compound, space group, case, theory, remark, result
rhombohedral In3Au8Ag, R3m, -, r²SCAN, -, DOS within ~0.4 eV of E_F 0.400 states/eV per atom
CH7N7O4, Pc, "+1.5% biaxial strain in the (001) plane, other dimensions held", rVV10, doubtful, electron effective mass 6.37 m_e
CsRbOsO4, I-4, -, BLYP, -, enthalpy of formation -1.7 eV per atom
tetragonal B7N4P3, I-4m2, [100] axis strained uniaxially by +3%, GGA-PBEsol, doubtful: the gap is so narrow that the bands may be inverted, electron effective mass 0.31 m_e
cubic PdPtSi, F-43m, -, PET-OMAD-S (machine-learned potential), -, "Hill shear modulus 40.63 GPa; isotropic Young's modulus in the Voigt–Reuss–Hill (VRH) scheme 114.0 GPa; energy difference ΔE with respect to the Pnma phase 35.45 meV atom⁻¹; Poisson's ratio from the Hill-averaged bulk and shear moduli 0.403; speed of sound (longitudinal, polycrystalline) 4.553 km/s; transverse wave speed c_T in a polycrystalline solid 1.833 km/s"
monoclinic SnTi2Hf2S10, C2/m, under biaxial strain of +0.8% in the (100) plane, vdW-DF-cx, -, calculated band gap 0.4 eV
B20 CoSi, P213, under biaxial strain of -3% in the (110) plane, r²SCAN, -, energy relative to the unstrained structure 30.01 meV atom⁻¹; average in-plane stress (σ_xx + σ_yy)/2 (tensile > 0) -15.73 GPa
hexagonal In3LiRh2Y3, P-62m, -, GGA-PBEsol, -, DOS within ~0.2 eV of E_F 0.585 states/eV per atom
C7H4BrNS, P21, -, GW (G0W0@PBEsol), -, calculated band gap 4.6 eV
hexagonal GeI2, P63mc, -, HSE, -, electron effective mass 0.30 m_e
GeAs4STe6, P-3m1, +0.5% biaxial strain in the (0001) plane, r2SCAN+rVV10, -, volume per atom 27 Å^3/atom
orthorhombic Ni2Ru2WNb, Imm2, -, HSE, -, DOS within ~0.2 eV of E_F 0.769 states/eV per atom
tetragonal NiCo3Ru3, I4mm, under biaxial strain of -4.5% in the (001) plane, GGA-PBEsol, -, volume per atom 11 Å^3/atom
In3Al2P3As2, R3m, at 4 GPa, r²SCAN, -, change in cell volume -4.916 %
trigonal Ga2Zn2YSr, P-3m1, -, rSCAN, -, DOS within ~0.2 eV of E_F 0.368 states/eV per atom
orthorhombic PdGe2, Cmce, [001] axis strained uniaxially by +1.5%, HSE, -, DOS within ~0.4 eV of E_F 0.301 states/eV per atom; energy relative to the unstrained structure 1.691 meV atom⁻¹; longitudinal stress in uniaxial tension (+) or compression (−) 1.990 GPa
tetragonal Zr4TiHfSi4, P4/m, under biaxial strain of +2% in the (001) plane, rev-vdW-DF2, -, DOS within ~0.2 eV of E_F 0.894 states/eV per atom
ZnSnSeTe, Amm2, -, DFT-LDA, -, volume per atom 25 Å^3/atom
orthorhombic NbHf2C2N, Imm2, -, GGA-PBEsol, -, volume per atom 12 Å^3/atom
orthorhombic NbWTe4, Cmm2, -, rev-vdW-DF2, -, enthalpy of formation -0.2 eV per atom
tetragonal RuIr5Ta2C4, I4/mmm, -, GGA-PBEsol, -, volume per atom 12 Å^3/atom
tetragonal Cr3Ti2Sc, P4/mmm, under biaxial strain of +3.6% in the (001) plane, r²SCAN, doubtful, net spin moment 0.1 μ_B/atom
La2Zr2O7, Fd-3m, +2.4% biaxial strain in the (111) plane, GGA-PBEsol, -, electron effective mass 0.97 m_e
Ba4Pt, Pm-3m, +0.75% biaxial strain in the (001) plane, HISS, -, DOS within ~0.2 eV of E_F 0.744 states/eV per atom; energy relative to the unstrained structure 0.535 meV atom⁻¹; average in-plane stress (σ_xx + σ_yy)/2 (tensile > 0) 0.243 GPa